crystal, space group, functional, formation energy [eV/atom]
Pd7InSb2As2, C2/m, PET-OMAD-S (machine-learned potential), -0.38
Ag4Si2SeSTe4, Cm, GGA-PBEsol, -0.09
Sr3CoC3P3, P6_3/m, r²SCAN, -0.33
Pd2Cu7AlSn2, Imm2, GGA-PBEsol, -0.20